crystal & space group & case & theory & mean outward relaxation of the nearest neighbours around the defect [Å] & max. displacement of host atoms [Å] \\
\hline
rhombohedral NbTa$_2$TiC$_3$ & R3m, No. 160 & neutral carbon monovacancy (V$_{C}$) (next to 3 Nb and 3 Ta), 28-atom supercell & DFT (r2SCAN) & 0.010 & 0.055 \\